Formula  Space group  Theory  Calculated energy gap at the GLLB-SC level [eV]
tetragonal KHf$_{2}$N$_{3}$  I4/mmm  GLLB-SC  3.11